{"formula": "Al4Te2SeS", "case": "sheet", "xc": "DFT-PBEsol", "hole mass (harmonic mean over directions) [m_e]": 0.212}
{"formula": "SrCaPCl", "sg": "P4/mmm, No. 123", "xc": "DFT-PBE", "remark": "doubtful: the gap is so narrow that the bands may be inverted", "hole mass (harmonic mean over directions) [m_e]": 0.168}
{"formula": "BaSrHf2O6", "sg": "Cmcm, No. 63", "xc": "DFT-PBE", "remark": "doubtful", "hole mass (harmonic mean over directions) [m_e]": 2.013}
{"formula": "RbCdBr3", "sg": "Pm-3m, No. 221", "xc": "rev-vdW-DF2", "remark": "doubtful", "hole mass (harmonic mean over directions) [m_e]": 1.195}
{"formula": "FeAs4", "sg": "C2/c", "xc": "DFT-PBE", "remark": "doubtful: the gap is so narrow that the bands may be inverted", "hole mass (harmonic mean over directions) [m_e]": 2.255}
{"formula": "Si3SnC2", "sg": "P321", "xc": "DFT-PBEsol", "hole mass (harmonic mean over directions) [m_e]": 0.304, "shear modulus (Hill average) [GPa]": 92.07, "Young's modulus (Hill average) [GPa]": 225.6, "highest zone-centre vibration of the computed cell [cm⁻¹]": 921.5, "energy of mixing from SiSn and SiC in the P-6m2 structure [meV/atom]": 189.4, "Poisson's ratio (Hill average)": 0.225}
{"formula": "BiSb5Te9", "sg": "Cm", "case": "sheet, 2 layers", "xc": "DFT (LDA)", "hole mass (harmonic mean over directions) [m_e]": 0.328}
{"formula": "Cd4ZnSeS4", "sg": "Cm", "xc": "PW91", "hole mass (harmonic mean over directions) [m_e]": 0.300, "energy of mixing from Cd4ZnS5 and Cd4ZnSe5 in the Cm structure [meV/atom]": 3.049}
{"formula": "Ga2Al4As3Sb3", "sg": "Pm, No. 6", "xc": "PBE+D3(BJ)", "hole mass (harmonic mean over directions) [m_e]": 0.134}
{"formula": "H4MnO2BrCl", "sg": "Cm, No. 8", "xc": "DFT-PBEsol", "remark": "not the ground state", "hole mass (harmonic mean over directions) [m_e]": 1.753, "largest spin moment on one atom [μB]": 4.346, "energy of mixing from H4MnO2Cl2 and H4MnO2Br2 in the C2/m structure [meV/atom]": 2.956}
{"formula": "In3Ga2AlP6", "sg": "Pm, No. 6", "xc": "revTPSS", "hole mass (harmonic mean over directions) [m_e]": 0.191}
{"formula": "Cd3Br2Cl4", "sg": "P-1, No. 2", "xc": "PBE+D3(BJ)", "hole mass (harmonic mean over directions) [m_e]": 1.248, "shear modulus (Hill average) [GPa]": 9.12, "Young's modulus (Hill average) [GPa]": 23.59, "highest zone-centre vibration of the computed cell [cm⁻¹]": 212.3, "energy of mixing from CdCl2 and CdBr2 in the R-3m structure [meV/atom]": 1.731, "Poisson's ratio (Hill average)": 0.294}
{"formula": "Li2Ge2TaNbO10", "sg": "P21/m, No. 11", "xc": "DFT-PBE", "hole mass (harmonic mean over directions) [m_e]": 2.586, "energy of mixing from LiGeNbO5 and LiGeTaO5 in the Pnma structure [meV/atom]": 1.035}
{"formula": "Hf2Ge3SiN8", "sg": "Pm, No. 6", "xc": "AM05", "remark": "doubtful", "hole mass (harmonic mean over directions) [m_e]": 1.516}
{"formula": "HfSSe", "sg": "P3m1", "case": "sheet, 1 layer", "xc": "DFT (LDA)", "hole mass (harmonic mean over directions) [m_e]": 0.180}
{"formula": "alpha-GeSe", "sg": "Pnma, No. 62", "case": "atomically thin sheet, 1-layer", "xc": "rev-vdW-DF2", "remark": "doubtful", "hole mass (harmonic mean over directions) [m_e]": 0.197}
{"formula": "Al3In2BN6", "sg": "P1, No. 1", "xc": "PBE+D3(BJ)", "hole mass (harmonic mean over directions) [m_e]": 1.825}
{"formula": "ordered AlSe0.5S0.5", "sg": "P63mc, No. 186", "case": "atomically thin sheet, 3L", "xc": "r2SCAN+rVV10", "hole mass (harmonic mean over directions) [m_e]": 5.080}
{"formula": "InAlS3", "sg": "R3c", "xc": "DFT-PBE", "hole mass (harmonic mean over directions) [m_e]": 0.673}
{"formula": "MgCd2Zn3O6", "sg": "C2, No. 5", "xc": "PBE+D3(BJ)", "hole mass (harmonic mean over directions) [m_e]": 0.450, "shear modulus (Hill average) [GPa]": 27.37, "Young's modulus (Hill average) [GPa]": 76.24, "highest zone-centre vibration of the computed cell [cm⁻¹]": 538.5, "Poisson's ratio (Hill average)": 0.393, "longitudinal speed of sound in a polycrystal [km/s]": 5.281}
{"formula": "Ga4N3Cl3", "sg": "Cm, No. 8", "xc": "DFT (LDA)", "remark": "doubtful", "hole mass (harmonic mean over directions) [m_e]": 5.162}
{"formula": "WMoS2Se2", "sg": "Pm, No. 6", "xc": "LDA (VWN)", "hole mass (harmonic mean over directions) [m_e]": 0.816}
{"formula": "Lu3AlO6", "sg": "R-3", "xc": "DFT-PBE", "hole mass (harmonic mean over directions) [m_e]": 2.042}
{"formula": "ScAgP2S6", "sg": "P-31c, No. 163", "case": "atomically thin sheet, 1-layer", "xc": "PBE+D3(BJ)", "remark": "doubtful", "hole mass (harmonic mean over directions) [m_e]": 0.783}